Computed values

With PBEsol, we obtain for the (110) surface of Mg4ZrAg5 in P4/mmm (4.5 Å film) a vacuum work function of 3.74 eV.

With r2SCAN, we obtain for intermetallic NbCo2Ni in R-3m a magnetic moment per atom of 0.24 μB/atom.

With OFR2, we obtain for an O_i⁰ center in intermetallic TiNb2Al9 in Fmmm (36-site supercell) a N(E) within ~0.4 eV of EF of 0.309 states/eV per atom.

Calculations on a P_C center (next to 3 Ta and 3 V) in tantalum niobium vanadium carbide TaNbVC2 in R3m (1-in-14 replacement) with vdW-DF3-opt2 yield a N(E) within ~0.4 eV of EF of 0.488 states/eV per atom.